Computed values

crystal; space group; system; theory; remark; result
Ag2CdGeS4; Pmn21; In on Cd's site, in the growth that favours it most; r²SCAN with HSE06 band edges; -; "formation energy with Fermi level at valence band top (charge +1) -0.75 eV; formation energy with Fermi level at valence band top (charge -1) 2.65 eV"
distorted perovskite calcium hafnium sulfide; -; (010) surface plane, S termination above Hf, from the bulk band edges; r2SCAN meta-GGA; -; ionization potential 6.5 eV
AgGaS2; Pna21; Ga vacancy, in the growth that favours it most; r²SCAN with HSE06 band edges; further charges may be stable; formation energy with Fermi level at valence band top (charge -3) 6.43 eV
Rb2Ag(SCN)3; P21/c; (110) surface, ending in Rb over N and N; r2SCAN meta-GGA; -; surface energy 0.2 J/m²
PbNb3S6; P63/mcm, no. 193; (10-11) surface plane, S termination above Pb; r2SCAN meta-GGA; -; work function 4.5 eV
4H-silicon carbide; P63mc, no. 186; B replacing C next to a C vacancy defect; r2SCAN meta-GGA; -; "transition level above valence band (+1/0) 1.50 eV; transition level above valence band (0/-1) 1.69 eV"
manganese(II) hexacyanoferrate(II) (Mn2Fe(CN)6); P-31m, no. 162; (10-11) surface plane, a half layer of N termination above C, a half layer of N and MnC; r2SCAN meta-GGA; -; surface energy 0.8 J/m²
Sc4Ir7Ge6; Im-3m, no. 229; (111) surface plane, Ir termination above 3 Ge; r2SCAN meta-GGA; -; work function 4.6 eV
SrCaMo2O8; I-4m2; (101) surface, ending in O over MoO and 2 O, from the bulk band edges; r2SCAN meta-GGA; -; ionization potential 9.4 eV
CsAgUTe3; Cmcm, no. 63; (010) surface plane, a half layer of Cs termination above 2 Te; r²SCAN+rVV10; -; tensile surface stress averaged over directions 0.0 N/m
InZr4N3; P63/mmc, no. 194; -; r2SCAN meta-GGA; -; computed band gap 0.0 eV
tetragonal double perovskite Sr2CdWO6; -; (001) surface plane, O termination above 2 Sr, from the bulk band edges; r2SCAN meta-GGA; -; electron affinity 1.0 eV
CrTa2O6; P42/mnm; -; r²SCAN+U; -; computed band gap 0.0 eV
zinc fluoride (ZnF2); Pbcn, no. 60; (001) surface plane, F termination above Zn, from the bulk band edges; r2SCAN meta-GGA; -; electron affinity 4.4 eV
2H-molybdenum disulphide; -; F replacing S next to O replacing S; HSE06 hybrid DFT; -; "binding energy (positive if they attract) (F_S(+1) + O_S(0) → F_S–O_S(+1)) 0.31 eV; binding energy (positive if they attract) (F_S(0) + O_S(0) → F_S–O_S(0)) 0.32 eV; binding energy (positive if they attract) (F_S(-1) + O_S(0) → F_S–O_S(-1)) 0.28 eV"
Ti4C3O; Cmmm, no. 65; (201) surface plane, Ti4C3O termination above Ti4C3O; r2SCAN meta-GGA; -; surface energy 1.6 J/m²
YPt2B; P6222, no. 180; neutral Pt vacancy defect, in the platinum-rich limit; r2SCAN meta-GGA; -; "unrelaxed formation energy 3.05 eV; change of net moment 0.0 μB"
brookite TiO2; Pbca; interstitial Ti; r²SCAN with HSE06 band edges; further charges may be stable; "unpaired electrons (charge +4) 0.00; unpaired electrons (charge +3) 1; unpaired electrons (charge +2) 0.00"
AgCuIn2Se4; I-42m, no. 121; (101) surface plane, a half layer of Cu termination above Se; r²SCAN+rVV10; -; surface energy 0.7 J/m²
Ta5Ge3; I4/mcm, no. 140; -; r2SCAN meta-GGA; -; volume 16 Å³ per atom
Ba0.35Ca0.65MoO4; I41/a, no. 88; randomly mixed alloy; HSE06 hybrid DFT; -; gaps to the conduction edge at other points (near k = (0.38, 0.36, 1)) 5.34 eV
smithsonite (zinc carbonate); R-3c, no. 167; O vacancy defect; DD-RSH-CAM; -; "transition level above valence band (+2/+1) 3.80 eV; transition level below conduction band (+2/+1) 4.40 eV; transition level above valence band (+1/0) 4.11 eV; transition level below conduction band (+1/0) 4.09 eV; transition level above valence band (0/-1) 6.73 eV; transition level below conduction band (0/-1) 1.47 eV"
Ti3BrCl7; P1; -; r²SCAN+U+rVV10; -; volume 24 Å³ per atom
C4H7ClN2Na2O4S; Imma; C vacancy, site 8h at 0 0.18 0.28, in equilibrium with the phases into which the crystal would decompose; r²SCAN+rVV10 with HSE06 band edges; -; "formation energy with Fermi level at valence band top (charge +1) 2.26 eV; formation energy with Fermi level at valence band top (charge 0) 2.90 eV; formation energy with Fermi level at valence band top (charge -1) 4.43 eV; formation energy with Fermi level at valence band top (charge -2) 7.48 eV"
tellurium dioxide (TeO2); Fdd2, no. 43; S replacing O, growth conditions giving the lowest defect formation energy; r²SCAN with HSE06 band edges; further charges may be stable; formation energy with Fermi level in mid gap 2.15 eV
BaAl; P63/mmc, no. 194; -; r²SCAN+rVV10; -; volume 42 Å³ per atom
CsAgBr2; Cmcm, no. 63; (001) surface plane, CsAgBr2 termination above CsAgBr2, from the bulk band edges; r²SCAN+rVV10; -; ionization potential 5.4 eV
LaY2Ni4Zn2; C2/m, no. 12; (20-1) surface plane, a half layer of La termination above Y; r2SCAN meta-GGA; -; surface energy 1.2 J/m²
CdAlSbS; R3m, no. 160; Mg replacing Al; r²SCAN+rVV10 with HSE06 band edges; -; "unpaired electrons (charge 0) 1; unpaired electrons (charge -1) 0.00"
β-silicon nitride; -; O replacing N next to P replacing Si; r2SCAN meta-GGA; -; "transition level above valence band (+2/0) 1.16 eV; transition level above valence band (0/-2) 3.86 eV"
ErAsTe; Pnma, no. 62; (102) surface plane, As termination above Te, Te, As and Er, from the bulk band edges; r2SCAN meta-GGA; 4f levels left out; ionization potential 5.1 eV
β-tantalum oxynitride; P21/c, no. 14; H interstitial, growth conditions giving the lowest defect formation energy; r²SCAN with HSE06 band edges; -; "formation energy with Fermi level at valence band top (charge +1) -0.64 eV; formation energy with Fermi level at valence band top (charge -1) 4.96 eV"